First-principles data

1. SnCuAg2 [P2_1/m, monoclinic], biaxially strained by -0.75% in the (010) plane: r2SCAN meta-GGA V/N 17.2 Å³/atom
2. Bi4Sb2STe8 [C2/m, monoclinic]: DFT-LDA (remark: doubtful: it includes the strain energy of another functional's geometry) enthalpy of formation -0.21 eV atom⁻¹
3. ReGe2 [I4/mmm, tetragonal]: DFT (PBEsol) electronic DOS in a window of about ±0.2 eV centered on the Fermi energy 0.516 states/eV per atom, avg. Fermi velocity vF 5.868 10⁵ m/s, polycrystalline shear modulus in the Voigt-Reuss-Hill approximation 96.23 GPa, E_Hill 246.7 GPa, ΔE (vs. C2/m phase) 183.9 meV/atom, Voigt-Reuss-Hill Poisson ratio ν_VRH 0.282
4. hexagonal-diamond germanium [P6_3/mmc, hexagonal], -0.5% [11-20] uniaxial strain: DFT (PBEsol) lowest optical-branch frequency at the BZ center (negative for an imaginary mode) 48.04 1/cm
5. Pb2AlGaMn2 [P4mm, tetragonal], lattice fixed to that of Mn2GaAlSn2: DFT (PBEsol) total magnetic moment per atom 0.70 Bohr magnetons per atom
6. Li2La [P6/mmm, hexagonal]: DFT (PBEsol) electronic DOS in a window of about ±0.2 eV centered on the Fermi energy 0.986 states/eV per atom, avg. Fermi velocity vF 3.688 10⁵ m/s
7. ZnCdMg4O6 [P-3m1, trigonal]: PW91 calculated Eg 2.30 eV
8. SnFeMo [P6_3/mmc, hexagonal]: DFT (PBEsol) V/N 15.3 Å³/atom
9. BiCsF4 [R-3m, rhombohedral], under +1.5% shear between [0001] and [1-100]: HSE06@PBE calculated min. direct gap 6.071 eV
10. Sc2In3AlN6 [Fmmm], Fmmm order with 67% unlike pairs: DFT (PBEsol) (remark: doubtful: it includes the strain energy of another functional's geometry) E − E(Pmmm ordering) -1.669 meV/atom
11. Li3InAs2Mo2O14 [P-1, triclinic]: r2SCAN0 calculated min. direct gap 5.466 eV
12. Cu2CdSnO4 [P-3m1], +1.5% biaxial strain in the (0001) plane, other dimensions held: DFT-LDA (remark: doubtful: the average over energy may be far from the value at the Fermi level itself, and can even change the other way) electronic DOS in a window of about ±0.2 eV centered on the Fermi energy 0.492 states/eV per atom
13. CuCoMo6 [Pm-3, cubic]: MACE-MPA-0 (machine-learned potential) enthalpy of formation 0.08 eV atom⁻¹
14. LuIn3 [Pm-3m]: MS2 (remark: doubtful) avg. Fermi velocity vF 7.095 10⁵ m/s
15. Mg4S2SeTe [P3m1, trigonal]: BLYP (remark: doubtful: it includes the strain energy of another functional's geometry) enthalpy of formation -1.40 eV atom⁻¹
16. indium(III) phosphide, biaxially strained by +1% in the (001) plane: HSE06@PBE calculated Eg 0.95 eV; vs experiment: unstrained InP (cubic (-43m), F-43m): band gap 1.35 eV
17. Zn2Ge2AsP3 [C2, monoclinic]: r2SCAN meta-GGA V/N 20.5 Å³/atom
18. PbGeSi14 [P-42m, tetragonal]: DFT (PBE) enthalpy of formation 0.09 eV atom⁻¹
19. MnInSrO4 [I4mm, tetragonal]: r2SCAN meta-GGA (remark: not the ground state) crystal density 6.106 g/cc, mean nearest-neighbour distance 2.032 Å, cell parameter a 3.813 Å, c-axis length 12.02 Å, ⟨d⟩ from the Mn site to its 6 NNs 1.959 Å
20. GeSiO4 [Cmmm], +0.8% uniaxial strain along [100]: DFT (PBE) effective mass of electrons 0.34 mₑ
21. AuDyGe [P6_3mc, hexagonal]: DFT (PBEsol) enthalpy of formation -0.88 eV atom⁻¹
22. BiKO2 [R-3m, rhombohedral]: r2SCAN+D3(BJ) hole effective mass (harmonic mean over directions) 2.056 mₑ
23. yttrium monohydride, free-standing 2D crystal: DFT-LDA electronic DOS in a window of about ±0.2 eV centered on the Fermi energy 0.815 states/eV per atom
24. Ge2As2Te5 [P-3m1], P-3m1 order with 0% unlike pairs: rVV10 V/N 28.7 Å³/atom
25. rock-salt zirconium monocarbide [Fm-3m, cubic]: DFT (PBE) crystal density 6.571 g/cc, mean nearest-neighbour distance 2.354 Å, cell parameter a 4.708 Å, ⟨d⟩ from the Zr site to its 6 NNs 2.354 Å; vs experiment: density 6.73 g/cm³ (cubic, 293 K), a = 4.692 Å (before irradiation)
26. Sb4Se5S, free-standing 2D crystal, uniaxial strain of +0.8% in the sheet plane, transverse to the shortest primitive vector: DFT (PBEsol) elastic strain energy 0.116 meV/atom, in-plane uniaxial stress (+ tensile, − compressive) 0.212 N/m
27. ZnCdSi [P-6m2, hexagonal]: DFT (PBE) cell parameter a 4.205 Å, crystal density 5.864 g/cc, mean nearest-neighbour distance 2.621 Å
28. ReMo3Se8 [Pmm2, orthorhombic], lattice fixed to that of Mo3ReS8: TPSS electronic DOS in a window of about ±0.4 eV centered on the Fermi energy 0.226 states/eV per atom
29. La2CH [R-3m, rhombohedral]: SevenNet-l3i5 (machine-learned potential) (remark: without LO-TO splitting) maximum zone-center phonon frequency (no LO-TO splitting) 486 1/cm
30. PdCo3 [C2/m, monoclinic], ε_biax = +1.5% in the (001) plane, all other strains zero: MEAM (force field) elastic strain energy 10.94 meV/atom, average in-plane normal stress (+ tensile, − compressive) 9.061 GPa
31. SnZrBa2O6 [P4/mmm, tetragonal]: AM05 effective mass of electrons 0.31 mₑ
32. PbCsF2I [Pmmm, orthorhombic]: HSE06@PBE calculated Eg 3.77 eV